clean w-ZnO(10-10), reaction Zn* + HfCl4(g) → [1 Hf in Zn's place, with 2 Cl adsorbed]* + ZnCl2(g) at a top Zn atom (originally bonded to 3 O), 1.34 nm² cell by ωB97M-V//r2SCAN+rVV10 (remark: not checked against measurements) -> reaction energy of the conversion -3.15 eV
a-InGaZnO (In:Ga:Zn = 2:1:1), In atom (bonded to 6 O; 3.24 Å from the defect) at interstitial H (charge +1; as a hydroxyl; nearest metals Zn at 2.5 Å, In at 2.5 Å, In at 2.6 Å, Ga at 2.7 Å and In at 3.1 Å) by HSE06 on r2SCAN geometries (remark: such values missed their lab check, which had only other elements; a learned potential made the glass; the sign means little, as η is near 1) -> ¹¹⁵In quadrupolar coupling constant C_Q 111 MHz
an interstitial O2 molecule in amorphous InGaZnO4 (cooled at 3 K/ps), at a site beside a void where it rests at charge 0 as a triplet O2 molecule, with O bonded to no metal, and O bonded to no metal, Fermi level at the conduction band minimum, against O2 gas by DD-PBE0 (remark: a learned potential made the glass; not checked against measurements, and a related check on crystals missed; without dispersion; one site in one model) -> defect formation energy, q = 0 0.74 eV, defect formation energy, q = -1 -0.08 eV, defect formation energy, q = -2 -0.62 eV
gas-phase dissociative ionization e⁻ + HfMeCl2 → HfMeCl⁺ + Cl + 2 e⁻ by r2SCAN-D4//ωB97X-D3(BJ) (remark: not checked against measurements) -> reaction threshold energy from thermochemistry at 0 K 12.23 eV
Si(001)-(2×1) with no spectator adsorbates around the reaction site, reaction F* + H* → HF(g) (recombinative desorption) at neighbouring atoms of two dimers in one row (Si-F and Si-H), 2.36 nm² cell by HSE06-D3(BJ)//r2SCAN+rVV10 (remark: r2SCAN+rVV10 missed its lab check on barriers) -> barrier height 2.77 eV, reverse activation energy from the adsorbed products 0.15 eV, overall kinetic barrier for reaction and desorption (largest cumulative climb between any state and a later one) 2.77 eV
α-cristobalite SiO2(101) at a single-silanol coverage of 4.9 groups/nm², etch step (*O)3Si(CF3) + HF(g) → (*O)3SiF + CHF3(g) (HF replacing CF3), 1.63 nm² cell by RPBE//r2SCAN+rVV10 (remark: not checked against measurements) -> ΔE_ads prior to reaction (< 0 when bound) -0.40 eV, relative energy of the separated products (separated reactants = 0) -1.96 eV, reaction energy ΔEr (free reactants to adsorbed products, desorption excluded) -1.89 eV, energy required to desorb the volatile reaction product -0.06 eV
polar orthorhombic HfO2 (space group Pca2₁), clamped to the polar phase's (111) plane at 0% biaxial strain, in its own lowest orientation by DFT-LDA (remark: not checked against measurements) -> energy relative to the polar o-phase (Pca2_1) film 0.0 meV per formula unit
corundum (Al2O3), nearest-neighbor V_Al–Ge_Al pair, charge -1, spin 1/2, about C1 symmetry, nucleus: Ge with 6 O at 1.84 to 1.95 Å, part of the defect, 5.46 Å from the atom with the most spin by DD-PBE0 on HSE06 geometries (remark: the isotropic part lacks core polarization) -> isotropic component of the germanium-73 hyperfine tensor 0.11 MHz, anisotropic ⁷³Ge hyperfine coupling constant b (A∥ = a + 2b) -0.02 MHz
H adsorbed on clean InP(110), coverage 1.4 nm⁻², reaction H(g) → H(surface), 1.47 nm² cell by rev-vdW-DF2//r2SCAN+rVV10 (remark: r2SCAN+rVV10 missed its lab check on metals) -> mean differential reaction energy over the range from zero to this coverage -2.65 eV
isolated system of one neutral gallium atom and one neutral bromine atom, lowest electronic state found, spin-unrestricted by scalar-relativistic r2SCAN -> net number of unpaired electrons at 0.25 Å 0.00, net number of unpaired electrons at 0.3 Å 2, net number of unpaired electrons at 0.35 Å 2, net number of unpaired electrons at 0.4 Å 2, net number of unpaired electrons at 0.45 Å 2, net number of unpaired electrons at 0.5 Å 2
the coincidence interface of tetragonal MoSi2(110) with Ti-terminated TiN(111), matched at 4:9 surface cells, rotated by 0.1°, TiN strained by 0.9% and 0.6% by r²SCAN (remark: not checked against measurements; an idealized interface) -> cleavage energy within the MoSi2, with the interfacial MoSi2 layer remaining attached 3.93 J/m2
a-InGaZnO (In:Ga:Zn = 2:2:1), O atom (bonded to 2 In and 1 Ga; 3.69 Å from the defect) at interstitial H (charge -1; as H on metal; nearest metals Ga at 1.6 Å, In at 2.5 Å, Zn at 3.3 Å, Zn at 3.3 Å and In at 3.3 Å) by LAK on r2SCAN geometries (remark: such values missed their lab check; a learned potential made the glass; usually not the lowest form at this charge; the sign means little, as η is near 1) -> oxygen-17 quadrupolar coupling C_Q -4.18 MHz